First-principles data

crystal; case; functional; remark; result
gas-phase negative ion formation via e⁻ + SnOF₂ → SnF₂ + O⁻; -; ωB97M-V//ωB97X-D3(BJ); not checked against measurements; thermochemical threshold energy at 0 K 0.33 eV
an O vacancy near the interface of HfO2/SiO2 on Si(001); 1.1 Å into the amorphous HfO2 from interface 2, the first interface of SiO2 with HfO2, at a site bonded to 3 Hf; hybrid DFT (HSE06); "one site in one model; this method missed its lab check"; isotropic Hf-177 hyperfine coupling of the atom with the most spin (charge state +1) 139.9 MHz
amorphous In-Zn-O with In:Zn = 1:3; "O atom (bonded to 4 Zn; 3.51 Å from the defect) at interstitial H (charge -1; as H on metal; nearest metals Zn at 1.7 Å, Zn at 1.7 Å, Zn at 2.6 Å, Zn at 2.6 Å and Zn at 2.7 Å)"; DFT (r2SCAN); "not checked against measurements; a learned potential made the glass; usually not the lowest form at this charge; without the cell's charged background, about 0.2 eV higher per unit of positive charge; with the core hole its sign may differ"; "initial-state O 1s binding-energy shift (relative to its element's mean in the defect-free film) -0.24 eV; initial-state O 1s binding-energy shift (relative to the same atom without the defect) -0.04 eV"
RhH(PF₃)* fragmentation step giving RhH* + PF₃* on an Rh(111) slab; -; rev-vdW-DF2; "this method puts whole depositions too far uphill; a ligand is bound by another atom than usual"; reaction energy (each species adsorbed separately) 0.07 eV